Simulation summary

HISS gives a vacancy on the Si site near the SiO2-on-4H-SiC(11-20) interface (3.8 Å into the 4H-SiC from interface 1, at a site bonded to 4 C) (remark: one site in one model; a metastable level in HSE06; the defect moves or rebonds away from this site; the same calculation in HSE06 missed its lab check) a defect level (+1/-1) above E_V of 4H-SiC of 2.25 eV.